{"formula": "orthorhombic Li3PSe2S2", "sg": "Fmm2, #42", "xc": "r2SCAN+rVV10", "remark": "doubtful: it includes the strain energy of another functional's geometry", "ΔE_mix vs. I-42m Li3PS4 and I-42m Li3PSe4 [meV atom⁻¹]": 4.963}